First-principles data

Task: estimate the r2SCAN+rVV10 result for Na3Se4U [Cmmm].
Answer: electron effective mass me* along the c direction 3.2 m_e, a-axis electron effective mass 18 m_e and b-axis electron effective mass 21 m_e

Q: What does r2SCAN give for potassium yttrium double sulfate [R-3]?
A: The cell volume per atom is 14.3 Å^3/atom.

Q: What does r2SCAN give for GeSc2 [P4/nmm]?
A: The ε″ (interband, 3 eV) is 10 and the ε″ (interband, 5 eV) is 10.

Task: estimate the r2SCAN result for AuIrS2 [R-3m].
Answer: Pugh's ratio B/G 3.19, longitudinal sound velocity 4.34 km/s, shear-wave speed cs 2.04 km/s, average speed of sound 2.30 km/s, Debye temperature 255 K and minimum lattice thermal conductivity κ_min 0.65 W/(m·K)